Calculated properties

Compound & Space group & Case & Method & Remark & Three-axis-averaged transverse orbital Δρ/ρ(0) at Bℓ = 100 T nm (ℓ the mean free path) [%] & Three-axis-averaged transverse orbital Δρ/ρ(0) at Bℓ = 1000 T nm (ℓ the mean free path) [%] & Longitudinal Lorentz-force magnetoresistance Δρ/ρ0 (three-axis mean, B × mean free path = 100 T nm) [%] & Longitudinal Lorentz-force magnetoresistance Δρ/ρ0 (three-axis mean, B × mean free path = 1000 T nm) [%] \\
\hline
B20 RhGe & P213 & r2SCAN structure & PBEsol + Boltzmann transport with a constant mean free path & not checked against measurements & 1.6 & 100 & 0.35 & 10 \\